r2SCAN run on stannite InZn₂CuS₄(001) slab, terminated by a half-occupied layer of Zn over 2 S finished: tensile surface stress averaged over directions = -0.3 N/m
r2SCAN run on Pd3In7 (Im-3m), (110) surface, ending in half a plane of In over Pd finished: tensile surface stress averaged over directions = 0.1 N/m
r2SCAN run on trigonal LaLi₃As₂(01-11) slab (P-3m1), terminated by a half-occupied layer of Li over Li and As finished: tensile surface stress averaged over directions = 0.6 N/m
r2SCAN run on orthorhombic CoHoGe₂(001) slab (Cmcm), terminated by CoHoGe2 over CoHoGe2 finished: tensile surface stress averaged over directions = 2.4 N/m